Simulation summary

We ran DFT-r2SCAN on GaGe3N5 [C2/m] and found that its atomic volume is 13 Å³/atom.

We ran r2SCAN+rVV10 on BOF [Cc, monoclinic] and found that its atomic volume is 11 Å³/atom.

We ran r2SCAN+rVV10 on TiVTe2 [P63/mmc, hexagonal] and found that its atomic volume is 22 Å³/atom.

When Zn2GaSbN4 [Pna21, orthorhombic] is calculated with r2SCAN+rVV10, the atomic volume is 12 Å³/atom.

When LaYHfSe5 [P21/c, monoclinic] is calculated with r2SCAN+rVV10, the atomic volume is 24 Å³/atom.

We ran DFT-r2SCAN on HfSn3 [Cmmm, orthorhombic] and found that its atomic volume is 26 Å³/atom.

When CaAl4As4S [R-3m] is calculated with DFT-r2SCAN, the atomic volume is 21 Å³/atom.

When NiGa3O3 [Pm, monoclinic] is calculated with DFT-r2SCAN, the atomic volume is 11 Å³/atom.

When o-LiBH4 is calculated with DFT-r2SCAN, the atomic volume is 9 Å³/atom.

When Mg3MnRu3Sb3O20 [Cmm2, orthorhombic] is calculated with DFT-r2SCAN, the atomic volume is 11 Å³/atom.

We ran DFT-PBEsol on Sc4Ni2C [Fd-3m, cubic] and found that its atomic volume is 16 Å³/atom.

We ran r2SCAN+U on TlNiInI6 [P-1, triclinic] and found that its atomic volume is 45 Å³/atom.